Simulation summary

[LDA] trigonal AgO6OsTa (P312), +1% biaxial strain in the (0001) plane: net magnetization = 0.1 μB/atom
[WC] rhombohedral CrMn3Ta2 (R-3m), spins 120° order: net magnetization = 0.0 μB/atom
[LDA] hexagonal B6Cr2Sc (P6/mmm): net magnetization = 0.2 μB/atom
[GGA-PBEsol] cubic CaFeRaSe6Sr (F-43m): net magnetization = 0.3 μB/atom